DFT results

Q: What does v2-sregTM give for AlBN2 in P21/m, #11?
A: The density of states within about 0.2 eV of the Fermi energy is 0.172 states/eV per atom.

Task: estimate the DFT-HSE06 result for HgInGa4Se8 in P-42m, #111 ((001) in-plane biaxial strain of +1%, no out-of-plane cell relaxation).
Answer: density of states within about 0.4 eV of the Fermi energy 0.224 states/eV per atom

Q: What does DFT-PBEsol give for CsPH in C2/m, #12?
A: The V/N is 26 Å³/atom.

Q: What does DFT-PBEsol give for AgCu2GaTe4 in I-42m, #121 ((001) in-plane biaxial strain of +2%, no out-of-plane cell relaxation)?
A: The theoretical VBM–CBM gap is 0.0 eV.

Task: estimate the DFT-r2SCAN result for CaMgGa2Al in I-4m2, #119.
Answer: lattice constant a 4.275 Å, cell parameter along the c axis 11.39 Å, density 3.682 g/cm³ and mean nearest-neighbour (NN) spacing 2.712 Å

Task: estimate the DFT-PBEsol result for Rb2K2CdP2 in R-3m.
Answer: ΔEf -0.3 eV atom⁻¹

Q: What does WC give for Mg3La4Sn in R-3m?
A: The density of states within about 0.2 eV of the Fermi energy is 1.012 states/eV per atom.

Q: What does DFT-HSE06 give for Sc5Co4Si in P4/mmm, #123?
A: The density of states within about 0.2 eV of the Fermi energy is 0.296 states/eV per atom, the arithmetic mean of the Voigt and Reuss shear moduli is 68.41 GPa, the modulus of elasticity (Hill average) is 162.4 GPa, the elastic constant C11 is 157.0 GPa, the elastic constant C12 is 48.68 GPa and the elastic constant C13 is 48.72 GPa.